First-principles data

Q: What does r2SCAN give for a Zn atom (bonded to 4 O; 2.27 Å from the defect) at an O vacancy holding one H (charge +1; as H on metal; the missing O was bonded to 1 Ga and 2 Zn; nearest metals Ga at 1.7 Å, Zn at 2.2 Å, Zn at 2.3 Å, Ga at 3.2 Å and Ga at 3.4 Å) in amorphous InGaZnO4 (remark: such values missed their lab check; a learned potential made the glass; the sign means little, as η is near 1)?
A: The ⁶⁷Zn quadrupolar coupling constant C_Q is 40.4 MHz and the η (EFG) is 0.91.